Calculated properties

HSE run on Co4Ni3 [P63/m], (0001) surface, 4.0 Å film finished: electronic DOS in a window of about ±0.2 eV centered on the Fermi energy = 0.149 states/eV per atom, DOS spin polarization near EF = 77.32 %, maximum site-projected spin moment = 2.223 μ_B
PET-OMAD-S (machine-learned potential) run on BaSrZn2Sn2 [P-3m1], (11-20) surface, 6.9 Å film finished: surface energy γ = 0.78 J/m²